Calculated properties

According to transition-state theory with Eckart tunneling on r2SCAN-D4//ωB97X-D3(BJ), the gas-phase formation of MoO2(CH3O)Br and HBr from MoO2Br2 and CH3OH by protonolysis (remark: the same calculation in ωB97M-V missed its lab check on rates) has a common logarithm of the high-pressure limiting rate coefficient in cm³ molecule⁻¹ s⁻¹ at 100 °C of -17.5, a common logarithm of the high-pressure limiting rate coefficient in cm³ molecule⁻¹ s⁻¹ at 200 °C of -16.8, a common logarithm of the high-pressure limiting rate coefficient in cm³ molecule⁻¹ s⁻¹ at 300 °C of -16.3 and a common logarithm of the high-pressure limiting rate coefficient in cm³ molecule⁻¹ s⁻¹ at 400 °C of -16.0.
According to transition-state theory with Eckart tunneling on ωB97M-V//ωB97X-D3(BJ), the formation of WO2Cl and HCl from WO2Cl2 and a free H atom via gas-phase abstraction (remark: not checked against measurements; strong spin-orbit coupling is left out) has a common logarithm of the high-pressure limiting rate coefficient in cm³ molecule⁻¹ s⁻¹ at 100 °C of -12.4, a common logarithm of the high-pressure limiting rate coefficient in cm³ molecule⁻¹ s⁻¹ at 200 °C of -12.0, a common logarithm of the high-pressure limiting rate coefficient in cm³ molecule⁻¹ s⁻¹ at 300 °C of -11.7 and a common logarithm of the high-pressure limiting rate coefficient in cm³ molecule⁻¹ s⁻¹ at 400 °C of -11.5.
At the transition-state theory with Eckart tunneling on ωB97M-V//ωB97X-D3(BJ) level, the gas-phase oxidative addition Ir(CH2CHCH2)(CO)3 + NH3 → IrH(CH2CHCH2)(NH2)(CO)3 (remark: this method missed its lab check on rates; may be far slower at low pressure) shows a common logarithm of the high-pressure limiting rate coefficient in cm³ molecule⁻¹ s⁻¹ at 100 °C of -38.4, a common logarithm of the high-pressure limiting rate coefficient in cm³ molecule⁻¹ s⁻¹ at 200 °C of -33.1, a common logarithm of the high-pressure limiting rate coefficient in cm³ molecule⁻¹ s⁻¹ at 300 °C of -29.5 and a common logarithm of the high-pressure limiting rate coefficient in cm³ molecule⁻¹ s⁻¹ at 400 °C of -27.0.
According to transition-state theory with Eckart tunneling on ωB97M-V//ωB97X-D3(BJ), the gas-phase reaction Si(CH3)2(N(CH3)2)2 + Si(CH3)(OSiH3)3 → Si(CH3)3(N(CH3)2) + Si(OSiH3)3(N(CH3)2) (second reactant: a molecular model of a methyl; surface modeled: a low-k organosilicate) (remark: not checked against measurements) has a common logarithm of the high-pressure limiting rate coefficient in cm³ molecule⁻¹ s⁻¹ at 100 °C of -50.8, a common logarithm of the high-pressure limiting rate coefficient in cm³ molecule⁻¹ s⁻¹ at 200 °C of -44.0, a common logarithm of the high-pressure limiting rate coefficient in cm³ molecule⁻¹ s⁻¹ at 300 °C of -39.5 and a common logarithm of the high-pressure limiting rate coefficient in cm³ molecule⁻¹ s⁻¹ at 400 °C of -36.3.